Formula	Space group	Theory	ε$_∞$ (r2SCAN)	experimental value
K$_2$NaInP$_2$	Ibam	DFT (r2SCAN)	5.84	-
Na$_2$SnSe$_3$	Cmc2$_1$	DFT (r2SCAN)	4.45	-
CsNO$_2$ (caesium nitrite)	Amm2	DFT (r2SCAN)	2.47	-
α-ZrNI	Pmmn	DFT (r2SCAN)	5.84	-
AgBiSCl$_2$	Cmcm	DFT (r2SCAN)	6.53	-
thortveitite-type indium digermanate	C2/m	DFT (r2SCAN)	3.59	-
Cs2AgPbCl5	Ima2	DFT (r2SCAN)	3.10	-
rock-salt TlCl	Fm-3m	DFT (r2SCAN)	4.20	TlCl (Pm-3m): electronic permittivity = 5.1 (square of refractive index)
CsLi$_2$TlCl$_4$	P$\bar{4}$m2	DFT (r2SCAN)	3.10	-
Na$_5$Br$_4$Cl	R$\bar{3}$m	DFT (r2SCAN)	2.66	-
Sr$_4$H$_4$I$_3$Br	Pmm2	DFT (r2SCAN)	4.00	-
MgSb2O6	P42/mnm	DFT (r2SCAN)	3.82	-